Simulation summary

Compound & Symmetry & Method & Result \\
\hline
Mg3Hf2ZrN6 & C2/m & HSE06 & computed E$_{g}$ 2.12 eV \\
thallium lead plutonium telluride (Tl$_{3}$PbPu$_{2}$Te$_{6}$) & C2/m, no. 12 & HSE06 & computed E$_{g}$ 0.00 eV \\
Zr-Ir-Zn compound ZrIr$_{2}$Zn & P4/mmm, no. 123 & r2SCAN & Bader volume averaged over Zr sites 11.4 Å³; Bader volume averaged over Ir sites 19.7 Å³; Bader volume averaged over Zn sites 11.2 Å³ \\
gadolinium tungsten oxide (Gd$_{2}$W$_{2}$O$_{9}$) & P$\bar{1}$, no. 2 & r2SCAN & bandgap pressure coefficient α$_{P}$ -4.4 meV/GPa; computed band gap volume deformation potential 0.51 eV; computed logarithmic volume derivative of the minimum direct bandgap 0.57 eV; slope of ln(magnetic moment) vs. ln(volume) 0.01; B 116 GPa \\
Zr-Ni-Al compound Zr$_{2}$Ni$_{9}$Al & P4/mmm, no. 123 & r2SCAN & mean atoms-in-molecules (AIM) charge on Zr 1.57 e; mean atoms-in-molecules (AIM) charge on Ni -0.57 e; mean atoms-in-molecules (AIM) charge on Al 1.96 e \\
GeO2 & P6322 & r2SCAN & germanium 4s occupation number per atom 0.5; DOS-weighted average of E − E$_{VBM}$ over occupied Ge 4s states -7.55 eV; germanium 4p occupation number per atom 0.9; DOS-weighted average of E − E$_{VBM}$ over occupied Ge 4p states -3.93 eV; oxygen 2p occupation number per atom 5.1; DOS-weighted average of E − E$_{VBM}$ over occupied O 2p states -2.02 eV \\
MgPt5 & Cmmm & r2SCAN & platinum 5d occupation number per atom 9.0; mean energy of the filled platinum 5d states measured from the Fermi level -3.37 eV \\
ruthenium germanide (Ru$_{3}$Ge$_{7}$) & Im$\bar{3}$m, no. 229 & r2SCAN & plasma frequency 3.09 eV; square root of the mean-square Fermi velocity 3.86 ×10⁵ m/s; λ × ρ$_{0}$ 22.0 ×10⁻¹⁶ Ω m² \\